DFT results

2H-MoSe2 (P63/mmc) with Os on 4.17% of the Mo sites (6.7×10²⁰ cm⁻³), bulk layered crystal, periodic array of neutral dopants, at the undoped r2SCAN+rVV10 lattice, site symmetry mm2, no spin-orbit coupling
functional: TASK on r²SCAN+rVV10 geometries
remark: not checked against measurements; another form is close in energy, and other methods may prefer it
shift on doping of the fourth-lowest level into which the conduction band edge splits: 0.062 eV
spectral weight of the fourth-lowest level into which the conduction band edge splits: 9 %
shift on doping of the fifth-lowest level into which the conduction band edge splits: 0.225 eV
spectral weight of the fifth-lowest level into which the conduction band edge splits: 7 %

reaction SiH3CH3* → CH3* + SiH3* on Si-terminated CoSi2(111) whose surface already holds 6.3 CH2CHCH2 per nm², supercell area of 1.12 nm²
functional: r²SCAN+rVV10//rev-vdW-DF2
remark: not checked against measurements; the surface itself rearranges; the layer rearranges into a higher form than its reference, and a lower one may exist; the search may have missed a lower arrangement of the layer
reaction energy (each species adsorbed separately): 1.02 eV